Within r2SCAN meta-GGA, pyrochlore Y2Ge2O7 (Fd-3m) is found to have a mean on site force constant (Y) of 251 N/m, a mean on site force constant (Ge) of 393 N/m and a mean on site force constant (O) of 237 N/m.
rhombohedral NiMoF6 (R-3) was studied in r2SCAN+U (remark: without LO-TO splitting), where its highest zone-center phonon frequency equals 637 cm⁻¹.
cubic CaCu3Ga2Sb2O12 (Pn-3) was studied in r2SCAN meta-GGA, where its net magnetic moment equals 0.1 μB per atom.
Al 2p in tetragonal CaCu2Al2 (I4/mmm) (reference: aluminium, in space group 225) was studied in r2SCAN meta-GGA, where its binding energy from the Fermi level equals 71.82 eV, its binding energy shift equals -0.88 eV, its initial state part of the shift equals -0.85 eV and its screening part of the shift equals -0.03 eV.
Within r2SCAN+rVV10, hexagonal SrP (P-62m) is found to have a vibrational free energy (50 K) of 32 meV/atom, a vibrational free energy (100 K) of 28 meV/atom, a vibrational free energy (200 K) of 10 meV/atom, a vibrational free energy (298 K) of -20 meV/atom, a vibrational free energy (600 K) of -152 meV/atom and a vibrational free energy (1000 K) of -387 meV/atom.
rock-salt PbTe (Fm-3m) (at 300 K) was studied in r2SCAN+rVV10, where its median free path (heat carriers) equals 4.8 nm, its median speed (heat carriers) equals 1.5 km/s and its median lifetime (heat carriers) equals 3.0 ps.
Within r2SCAN+U, rhombohedral MgCoF6 (R-3) (600 K) is found to have a frequency below which heat is carried (50%) of 72 cm-1 and a frequency below which heat is carried (90%) of 275 cm-1.
N-type conduction in beta-SrNH was studied in HSE06 + spin-orbit coupling, where its highest power factor over relaxation time (300 K) equals 11 ×10¹⁰ W/(m K² s), its highest power factor over relaxation time (600 K) equals 33 ×10¹⁰ W/(m K² s) and its highest power factor over relaxation time (900 K) equals 64 ×10¹⁰ W/(m K² s).
Within r2SCAN and r2SCAN+rVV10, CaGa2Te4 (I422) is found to have a static dielectric constant of 17.
Within r2SCAN + spin-orbit coupling, p-type carriers in monoclinic GaSnF4 (C2/m) is found to have a Seebeck coefficient at 900 K (doping 1e+18 per cm³) of 814 μV/K, a Seebeck coefficient at 900 K (doping 1e+19 per cm³) of 616 μV/K, a Seebeck coefficient at 900 K (doping 1e+20 per cm³) of 417 μV/K and a Seebeck coefficient at 900 K (doping 1e+21 per cm³) of 218 μV/K.
cubic Na10Be4Si4O17 (P-43m) was studied in r2SCAN meta-GGA, where its powder d equals 0.22 pm/V, its largest d with pump and harmonic polarised alike equals 0.31 pm/V, its refractive index equals 1.565 and its Miller ratio equals 0.074 pm/V.
Ca 2p in orthorhombic BaCaSn (Pnma) (reference: calcium, in space group 225) was studied in r2SCAN meta-GGA, where its binding energy from the valence band top equals 345.72 eV, its binding energy shift equals -0.48 eV, its initial state part of the shift equals -0.91 eV and its screening part of the shift equals 0.43 eV.
Within r2SCAN meta-GGA, orthorhombic Gd5Y3O12 (I212121) is found to have an isochoric specific heat at 298 K of 0.330 J/(g K).
monoclinic Li5GaS4 (P21/m) was studied in r2SCAN meta-GGA, where its rms displacement at 298 K (Li, a) equals 0.160 Å, its rms displacement at 298 K (Li, b) equals 0.165 Å, its rms displacement at 298 K (Li, c) equals 0.164 Å, its rms displacement at 298 K (Ga, a) equals 0.098 Å, its rms displacement at 298 K (Ga, b) equals 0.106 Å and its rms displacement at 298 K (Ga, c) equals 0.109 Å.
tetragonal BaNiSn3 (I4mm) was studied in PBEsol + spin-orbit coupling, where its resistivity at 300 K (a) equals 18 μΩ cm and its resistivity at 300 K (c) equals 25 μΩ cm.
Within r2SCAN meta-GGA, orthorhombic Zn2SnSiN4 (Pmn21) (remark: without LO-TO splitting) is found to have a highest zone-center phonon frequency of 832 cm⁻¹.